compound	symmetry	system	theory	remark	result
tetragonal RuNi12Ga3	P4/mmm, #123	-	MACE-MPA-0 (machine-learned potential)	-	minimum optical phonon frequency ω_min at the Γ point (imaginary modes negative) 73.39 cm⁻¹
rhombohedral Zn3Pb4S3Se4	R3m, #160	-	DFT (PBEsol)	-	D_calc 7.358 g/cc; average nearest-neighbor distance 2.686 Å; unit-cell edge length a 3.941 Å; c-axis lattice parameter 72.35 Å; average distance from the Zn site to its 6 nearest neighbors 2.689 Å
Zr2PdAuGa2	P-3m1	P-3m1 order with 25% unlike pairs	DFT (r2SCAN)	-	electronic DOS in a window of about ±0.4 eV centered on the Fermi energy 0.507 states/eV per atom
orthorhombic Sc2AgLi	Cmcm, #63	-	PET-OMat-S (machine-learned potential)	without LO-TO splitting	highest phonon wavenumber at q = 0 (without LO–TO splitting) 360 cm⁻¹
tetragonal RbMg4Sb3	P4/mmm, #123	+1% uniaxial strain along [001]	hybrid DFT (HSE06)	-	unit-cell edge length a 4.708 Å; c-axis lattice parameter 11.43 Å; D_calc 3.593 g/cc; average nearest-neighbor distance 2.995 Å; shortest Sb–neighbor distance in the first coordination shell 2.819 Å; maximum distance from Sb to its first-shell neighbors 2.985 Å
triclinic C4H10Br2CuN10	P-1, #2	at 8 GPa	HSE06+D3(BJ)	doubtful	electron effective mass 5.41 m_e
rhombohedral VMo5ZrN7	R3m, #160	-	DFT (PBEsol)	-	volume 10.1 Å3/atom
Ta5Ti3	Im-3m	on the lattice of Ta5W3	DFT (LDA)	-	electronic DOS in a window of about ±0.2 eV centered on the Fermi energy 1.750 states/eV per atom